Formula & Symmetry & Theory & Result \\
\hline
LaZnAl$_3$ & I4mm, tetragonal & r2SCAN & real part ε$_1$ of the complex permittivity for 633 nm light 0.24; optical dielectric constant (imaginary part, 633 nm) 27 \\
C12H14N4O3 & P-1 & r2SCAN+rVV10 & electron density-of-states effective mass 8.3 m0; effective density of states in the conduction band at 300 K 6e+20 cm⁻³; energy offset of the second conduction band from the first 0.02 eV; effective mass of a hole (m*$_h$) 19 m0; density of states effective mass of holes 12 m0; valence band effective density of states N$_v$ at 300 K 1e+21 cm⁻³ \\